Compound; Symmetry; Functional; Theoretical smallest valence-to-conduction band separation at the same k-point [eV]
Sr2CrWO6; P2_1/c; HSE06 hybrid DFT; 0.69